AgNb(PO4)2 (C2/m) by r²SCAN => principal component of the electric field gradient at the phosphorus site -4.66 ×10²¹ V/m², P quadrupolar asymmetry parameter ηQ 0.33
NaBrO4·H2O (C2/c) by r²SCAN => principal component of the electric field gradient at the bromine site -1.27 ×10²¹ V/m², Br quadrupolar asymmetry parameter ηQ 0.29, Br quadrupolar coupling magnitude 9.47 MHz, max. NQR freq. (Br) 4.80 MHz
CsPrZnTe3 (Cmcm) by r2SCAN+rVV10 => principal component of the electric field gradient at the cesium site 2.15 ×10²¹ V/m², Cs quadrupolar asymmetry parameter ηQ 0.78, Cs quadrupolar coupling magnitude 0.178 MHz, max. NQR freq. (Cs) 0.036 MHz, principal component of the electric field gradient at the zinc site -3.12 ×10²¹ V/m², Zn quadrupolar asymmetry parameter ηQ 0.45
Ca2Rh5GaSi2 (P4/mbm) by r²SCAN => principal component of the electric field gradient at the calcium site 3.25 ×10²¹ V/m², Ca quadrupolar asymmetry parameter ηQ 0.95, Ca quadrupolar coupling magnitude 3.20 MHz, max. NQR freq. (Ca) 0.621 MHz, principal component of the electric field gradient at the gallium site 5.36 ×10²¹ V/m², Ga quadrupolar asymmetry parameter ηQ 0.00
Li2RaMnV2O8 (P-3) by r2SCAN+U => principal component of the electric field gradient at the lithium site 0.082 ×10²¹ V/m², Li quadrupolar asymmetry parameter ηQ 0.00, Li quadrupolar coupling magnitude 0.080 MHz, max. NQR freq. (Li) 0.040 MHz, principal component of the electric field gradient at the radium site -15.7 ×10²¹ V/m², Ra quadrupolar asymmetry parameter ηQ 0.00
ScPt2In (P4/mmm) by r²SCAN => principal component of the electric field gradient at the scandium site 0.94 ×10²¹ V/m², Sc quadrupolar asymmetry parameter ηQ 0.03, Sc quadrupolar coupling magnitude 4.99 MHz, max. NQR freq. (Sc) 1.07 MHz, principal component of the electric field gradient at the indium site -6.02 ×10²¹ V/m², In quadrupolar asymmetry parameter ηQ 0.01
GeAsTe3 (P-31m) by r2SCAN+rVV10 => principal component of the electric field gradient at the germanium site -5.36 ×10²¹ V/m², Ge quadrupolar asymmetry parameter ηQ 0.00, Ge quadrupolar coupling magnitude 25.4 MHz, max. NQR freq. (Ge) 4.23 MHz, principal component of the electric field gradient at the arsenic site 3.45 ×10²¹ V/m², As quadrupolar asymmetry parameter ηQ 0.00
SrMoO3 (P4/mmm) by r2SCAN+U => principal component of the electric field gradient at the strontium site -1.87 ×10²¹ V/m², Sr quadrupolar asymmetry parameter ηQ 0.00, Sr quadrupolar coupling magnitude 13.8 MHz, max. NQR freq. (Sr) 2.30 MHz, principal component of the electric field gradient at the molybdenum site 2.42 ×10²¹ V/m², Mo quadrupolar asymmetry parameter ηQ 0.00
Tl2SrGeI6 (R3) by r2SCAN+rVV10 => principal component of the electric field gradient at the strontium site 1.07 ×10²¹ V/m², Sr quadrupolar asymmetry parameter ηQ 0.00, Sr quadrupolar coupling magnitude 7.93 MHz, max. NQR freq. (Sr) 1.32 MHz, principal component of the electric field gradient at the germanium site 0.063 ×10²¹ V/m², Ge quadrupolar asymmetry parameter ηQ 0.00
FeIr2Ge4 (C2/m) by r²SCAN => principal component of the electric field gradient at the iron site -4.35 ×10²¹ V/m², Fe quadrupolar asymmetry parameter ηQ 0.75
ordered VW0.5Mo0.5 (P4/mmm) by r²SCAN => principal component of the electric field gradient at the vanadium site -0.94 ×10²¹ V/m², V quadrupolar asymmetry parameter ηQ 0.98, V quadrupolar coupling magnitude 1.18 MHz, max. NQR freq. (V) 0.226 MHz, principal component of the electric field gradient at the tungsten site -2.50 ×10²¹ V/m², W quadrupolar asymmetry parameter ηQ 0.00
Y3Rh4Ga2 (C2/m) by r²SCAN => principal component of the electric field gradient at the gallium site 10.4 ×10²¹ V/m², Ga quadrupolar asymmetry parameter ηQ 0.39, Ga quadrupolar coupling magnitude 43.1 MHz, max. NQR freq. (Ga) 22.1 MHz
TiNbNi (Fddd) by r²SCAN => principal component of the electric field gradient at the titanium site -2.01 ×10²¹ V/m², Ti quadrupolar asymmetry parameter ηQ 0.86, Ti quadrupolar coupling magnitude 12.0 MHz, max. NQR freq. (Ti) 2.37 MHz, principal component of the electric field gradient at the niobium site -11.6 ×10²¹ V/m², Nb quadrupolar asymmetry parameter ηQ 0.67
AgCuCl6 (P-1) by r2SCAN+rVV10 => principal component of the electric field gradient at the silver site -1.91 ×10²¹ V/m², Ag quadrupolar asymmetry parameter ηQ 0.43, principal component of the electric field gradient at the copper site -10.0 ×10²¹ V/m², Cu quadrupolar asymmetry parameter ηQ 0.02, Cu quadrupolar coupling magnitude 53.4 MHz, max. NQR freq. (Cu) 26.7 MHz
Rb2AlHF4 (P4/mmm) by r²SCAN => principal component of the electric field gradient at the fluorine site 5.82 ×10²¹ V/m², F quadrupolar asymmetry parameter ηQ 0.19
LaSc2Ga6 (P6/mmm) by r²SCAN => principal component of the electric field gradient at the lanthanum site 0.79 ×10²¹ V/m², La quadrupolar asymmetry parameter ηQ 0.00, La quadrupolar coupling magnitude 3.93 MHz, max. NQR freq. (La) 0.842 MHz, principal component of the electric field gradient at the scandium site 0.72 ×10²¹ V/m², Sc quadrupolar asymmetry parameter ηQ 0.00
U2Ru2Sn (P4/mbm) by r²SCAN => principal component of the electric field gradient at the ruthenium site -11.8 ×10²¹ V/m², Ru quadrupolar asymmetry parameter ηQ 0.65, Ru quadrupolar coupling magnitude 131 MHz, max. NQR freq. (Ru) 36.8 MHz, principal component of the electric field gradient at the tin site 9.79 ×10²¹ V/m², Sn quadrupolar asymmetry parameter ηQ 0.00
Na3Y3ZrS8 (R-3m) by r²SCAN => principal component of the electric field gradient at the zirconium site 0.82 ×10²¹ V/m², Zr quadrupolar asymmetry parameter ηQ 0.00, Zr quadrupolar coupling magnitude 3.47 MHz, max. NQR freq. (Zr) 1.04 MHz
ZnCoPu2O8 (Cmmm) by r2SCAN+U => principal component of the electric field gradient at the zinc site -10.4 ×10²¹ V/m², Zn quadrupolar asymmetry parameter ηQ 0.24, Zn quadrupolar coupling magnitude 30.7 MHz, max. NQR freq. (Zn) 9.09 MHz, principal component of the electric field gradient at the cobalt site 9.22 ×10²¹ V/m², Co quadrupolar asymmetry parameter ηQ 0.43
YbRuRhGe2 (I-4m2) by r²SCAN => principal component of the electric field gradient at the ruthenium site 1.12 ×10²¹ V/m², Ru quadrupolar asymmetry parameter ηQ 0.00, Ru quadrupolar coupling magnitude 12.4 MHz, max. NQR freq. (Ru) 3.73 MHz, principal component of the electric field gradient at the rhodium site 3.35 ×10²¹ V/m², Rh quadrupolar asymmetry parameter ηQ 0.00
Pd4B (I41/amd) by r²SCAN => principal component of the electric field gradient at the palladium site 5.72 ×10²¹ V/m², Pd quadrupolar asymmetry parameter ηQ 0.16, Pd quadrupolar coupling magnitude 91.3 MHz, max. NQR freq. (Pd) 27.2 MHz, principal component of the electric field gradient at the boron site 0.94 ×10²¹ V/m², B quadrupolar asymmetry parameter ηQ 0.00
ordered Ba1.5Sr0.5Si (Pmc21) by r²SCAN => principal component of the electric field gradient at the strontium site 2.81 ×10²¹ V/m², Sr quadrupolar asymmetry parameter ηQ 0.25, Sr quadrupolar coupling magnitude 20.7 MHz, max. NQR freq. (Sr) 3.43 MHz
La4CoMn3O12 (P-1) by r2SCAN+U => principal component of the electric field gradient at the cobalt site 10.5 ×10²¹ V/m², Co quadrupolar asymmetry parameter ηQ 0.10, Co quadrupolar coupling magnitude 107 MHz, max. NQR freq. (Co) 22.8 MHz
CuPdS6 (P-1) by r2SCAN+rVV10 => principal component of the electric field gradient at the copper site -1.69 ×10²¹ V/m², Cu quadrupolar asymmetry parameter ηQ 0.52, Cu quadrupolar coupling magnitude 8.98 MHz, max. NQR freq. (Cu) 4.69 MHz
CsTlB2Cl8 (R-3) by r2SCAN+rVV10 => principal component of the electric field gradient at the boron site -0.065 ×10²¹ V/m², B quadrupolar asymmetry parameter ηQ 0.00, B quadrupolar coupling magnitude 0.064 MHz, max. NQR freq. (B) 0.032 MHz
SrIn2Se4 (I422) by r2SCAN+rVV10 => principal component of the electric field gradient at the strontium site 0.50 ×10²¹ V/m², Sr quadrupolar asymmetry parameter ηQ 0.00, Sr quadrupolar coupling magnitude 3.70 MHz, max. NQR freq. (Sr) 0.616 MHz, principal component of the electric field gradient at the indium site -3.01 ×10²¹ V/m², In quadrupolar asymmetry parameter ηQ 0.56
Pd7B3 (P63mc) by r²SCAN => principal component of the electric field gradient at the boron site -0.64 ×10²¹ V/m², B quadrupolar asymmetry parameter ηQ 0.14, B quadrupolar coupling magnitude 0.627 MHz, max. NQR freq. (B) 0.314 MHz
Cs2NaPuBr5 (Cmc21) by r2SCAN+U => principal component of the electric field gradient at the sodium site 0.82 ×10²¹ V/m², Na quadrupolar asymmetry parameter ηQ 0.61, Na quadrupolar coupling magnitude 2.06 MHz, max. NQR freq. (Na) 1.09 MHz
Ti3VRu4 (Pmmm) by r²SCAN => principal component of the electric field gradient at the vanadium site 2.09 ×10²¹ V/m², V quadrupolar asymmetry parameter ηQ 0.11, V quadrupolar coupling magnitude 2.63 MHz, max. NQR freq. (V) 0.563 MHz
Hf2TaCo (P4/mmm) by r²SCAN => principal component of the electric field gradient at the hafnium site -0.60 ×10²¹ V/m², Hf quadrupolar asymmetry parameter ηQ 0.00, Hf quadrupolar coupling magnitude 48.8 MHz, max. NQR freq. (Hf) 10.5 MHz, principal component of the electric field gradient at the tantalum site 3.25 ×10²¹ V/m², Ta quadrupolar asymmetry parameter ηQ 0.00
TiPd4Al5 (P4/mmm) by r²SCAN => principal component of the electric field gradient at the titanium site 3.51 ×10²¹ V/m², Ti quadrupolar asymmetry parameter ηQ 0.00, Ti quadrupolar coupling magnitude 21.0 MHz, max. NQR freq. (Ti) 4.50 MHz
SrCu2SbAs (P4/nmm) by r²SCAN => principal component of the electric field gradient at the strontium site 0.71 ×10²¹ V/m², Sr quadrupolar asymmetry parameter ηQ 0.00, Sr quadrupolar coupling magnitude 5.21 MHz, max. NQR freq. (Sr) 0.868 MHz, principal component of the electric field gradient at the antimony site 0.89 ×10²¹ V/m², Sb quadrupolar asymmetry parameter ηQ 0.00